[DFT (LDA)] magnesium metasilicate [R32]: electron effective mass m* = 0.41 m0
[hybrid DFT (HSE06)] HAlS2 [R3m]: calculated minimum direct band gap = 4.500 eV
[PET-OMAD-S (machine-learned potential)] CsPSSe2 [Immm]: lowest zone-center optical phonon frequency (negative if imaginary) = 11.47 1/cm
[DFT-PBEsol] scandium monotelluride [P4/nmm]: electrical resistivity at 300 K = 37.3 μΩ-cm
[DFT (r2SCAN)] Pd2PtTe3Se3 [R3]: enthalpy of formation = -0.36 eV per atom
[DFT-PBEsol] Nb2Cr3Mo [R-3m], -1% biaxial strain in the (0001) plane: lowest zone-center optical phonon frequency (negative if imaginary) = 157.0 1/cm
[DFT-PBEsol] BeCd4Se5 [R3m] (remark: without LO-TO splitting): highest phonon wavenumber at q = 0 (without LO–TO splitting) = 521 1/cm
[BEEF-vdW] strontium carbonate [R3m]: θ_D^el = 383.1 K